Calculated properties

gaseous MoS2 (name: molybdenum disulfide) was studied in G0W0@ωB97X-D3(BJ)//ωB97X-D3(BJ) (remark: not checked against measurements), where its binding energy of occupied level 13 (counted from the highest, with levels of like energy grouped) equals 20.2 eV and its binding energy of occupied level 14 (counted from the highest, with levels of like energy grouped) equals 20.5 eV.
Within G0W0@ωB97X-D3(BJ)//ωB97X-D3(BJ), gaseous MoClI (name: chloroiodomolybdenum) (remark: not checked against measurements) is found to have a binding energy of occupied level 13 (counted from the highest, with levels of like energy grouped) of 13.2 eV, a binding energy of occupied level 14 (counted from the highest, with levels of like energy grouped) of 20.7 eV and a binding energy of occupied level 15 (counted from the highest, with levels of like energy grouped) of 24.4 eV.
gaseous ZrCp(OH) (name: (cyclopentadienyl)(hydroxo)zirconium) was studied in G0W0@ωB97X-D3(BJ)//ωB97X-D3(BJ) (remark: not checked against measurements), where its binding energy of occupied level 13 (counted from the highest, with levels of like energy grouped) equals 29.0 eV, its binding energy of occupied level 14 (counted from the highest, with levels of like energy grouped) equals 35.2 eV and its binding energy of occupied level 15 (counted from the highest, with levels of like energy grouped) equals 36.3 eV.
Within G0W0@ωB97X-D3(BJ)//ωB97X-D3(BJ), gaseous PtCpMe3 (name: (cyclopentadienyl)trimethylplatinum) (remark: not checked against measurements) is found to have a binding energy of occupied level 13 (counted from the highest, with levels of like energy grouped) of 18.3 eV, a binding energy of occupied level 14 (counted from the highest, with levels of like energy grouped) of 21.2 eV, a binding energy of occupied level 15 (counted from the highest, with levels of like energy grouped) of 22.0 eV, a binding energy of occupied level 16 (counted from the highest, with levels of like energy grouped) of 22.8 eV and a binding energy of occupied level 17 (counted from the highest, with levels of like energy grouped) of 27.3 eV.